With transition-state theory on r2SCAN+rVV10, we obtain for MoCl5 adsorbed on a full inhibitor layer of HCOOH (bound by HCOOH + OH* → CHO2* + H2O; 4.1 per nm²), less one molecule per cell, on OH-terminated amorphous SiO$_{2}$ (4.1 OH nm⁻²) (1.45 nm² cell, gas at 10 Pa) (remark: not checked against measurements; one patch of a glass that a learned potential made; the slab has a lower form; with estimated vibrations) a log10 of the equilibrium fractional coverage by the intact molecule at 400 °C, ignoring reactions of -6.7. With r2SCAN+rVV10, we obtain for initially bare Si0.5Ge0.5(100), with buckled dimers (p(2×2)), after adsorbing 3.3 HCl per nm² (1.23 nm² cell) (remark: from a provisional projection; one random arrangement of the alloy) a mean ICOHP per H–Ge bond, added H with 1 Ge neighbours of -6.10 eV and an average H–Ge ICOBI of added H atoms coordinated to 1 Ge of 0.94. Calculations on the reaction O-H* + GaCl3 → O-GaCl2* + HCl (first ligand exchange) on hydroxylated wz-ZnO(0001) with 5.6 bridging OH per nm² (1.08 nm² cell) with r2SCAN+rVV10 (remark: not checked against measurements; the polar slab has an unscreened field) yield an adsorption energy before reaction (negative if bound) of -3.12 eV, a ΔE$_{rxn}$ from the separated reactants to the separated products of -1.43 eV, an energy of the adsorbed products relative to the separated reactants, before desorption of -1.98 eV and a product desorption energy of 0.55 eV. With scalar-relativistic r2SCAN, we obtain for an isolated system of one neutral nitrogen atom and one neutral phosphorus atom (lowest electronic state found, relative to the separate atoms) (remark: not checked against measurements) a V(r = 0.8 Å) of 67.98 eV, a V(r = 0.9 Å) of 36.41 eV, a V(r = 1 Å) of 16.81 eV, a V(r = 1.1 Å) of 5.318 eV, a V(r = 1.2 Å) of -1.078 eV and a V(r = 1.3 Å) of -4.354 eV.